Crystal & Case & Theory & Electron affinity (EA) [eV] \\
\hline
Hf2ZrS3Se3 & 2D slab & PBE & 5.08 \\